First-principles data

* Si–O bond cleavage in Si(OSiH3)(OH)2-OH (SiO2 cluster model) by HF with HCl in aqueous solution, 3 more waters included explicitly, 1 mol dm⁻³ etchant with its components already associated, proceeds associatively: ωB97M-V/C-PCM//B3LYP-D4 (remark: this method missed its lab check) Gibbs free energy barrier at 25 °C (largest rise from the reactants or any preceding minimum) 63.2 kJ mol⁻¹, base-10 logarithm of the per-bond Eyring rate in s⁻¹ at 25 °C and a pre-associated etchant concentration of 1 mol L⁻¹ 1.7